Computed values

When the reaction O-H* + BCl3 → O-BCl2* + HCl (first ligand exchange) on Si(100)-(2×1) fully terminated by H–Si–Si–OH dimers, all oriented the same way along the row (1.18 nm² cell) is calculated with transition-state theory on r2SCAN+rVV10 (remark: this method missed its lab check on barriers), the log10 of the rate of crossing the barrier in s⁻¹ (from the gas at 1 Torr, per free site, 200 °C) is 1.5, the log10 of the rate of crossing the barrier in s⁻¹ (from the gas at 1 Torr, per free site, 300 °C) is 1.4, the log10 of the rate of crossing the barrier in s⁻¹ (from the gas at 1 Torr, per free site, 400 °C) is 1.4, the log10 of the rate constant of crossing the barrier in s⁻¹ (from the adsorbed state, 100 °C) is 0.8, the log10 of the rate constant of crossing the barrier in s⁻¹ (from the adsorbed state, 200 °C) is 3.5 and the log10 of the rate constant of crossing the barrier in s⁻¹ (from the adsorbed state, 300 °C) is 5.2.